With HSE06 on r²SCAN+rVV10 geometries, we obtain for aluminum and vanadium co-doped tetragonal-phase HfO2 (P42/nmc), at 6.25% and 6.25% of cation sites, respectively (unstressed, disorder represented by a single Hf28Al2V2O64 quasirandom cell) (remark: not checked against measurements; the tetragonal cell is distorted, and is tetragonal only on average) a highest occupied state relative to that of the ferroelectric Pca2_1 phase (anion alignment) of -0.04 eV and a conduction band minimum relative to that of the polar Pca21 phase (aligned at the anions) of 0.57 eV. With HSE06 on r²SCAN+rVV10 geometries, we obtain for Ca:HfO2, monoclinic P21/c, with Ca on 3.12% of cation sites, compensating V_O on 1.56% and uncompensated V_O on 3.12% of O sites (unstressed, disorder represented by a single Hf31CaO61 quasirandom cell) (remark: not checked against measurements) a highest occupied state relative to that of the ferroelectric Pca2_1 phase (anion alignment) of 1.14 eV and a conduction band minimum relative to that of the polar Pca21 phase (aligned at the anions) of -0.30 eV. Calculations on antipolar orthorhombic (Pbca) HfO2 with Ba on 3.12% of the cation sites and W on 3.12% of the cation sites (stress-free, one quasi-random Hf30BaWO64 cell) with HSE06 on r²SCAN+rVV10 geometries (remark: not checked against measurements) yield a highest occupied state relative to that of the ferroelectric Pca2_1 phase (anion alignment) of 0.11 eV and a conduction band minimum relative to that of the polar Pca21 phase (aligned at the anions) of -0.02 eV.